SevenNet-0 (machine-learned potential) run on FeOsP4 (space group P2/m, No. 10) finished: volume = 13.9 Å³ per atom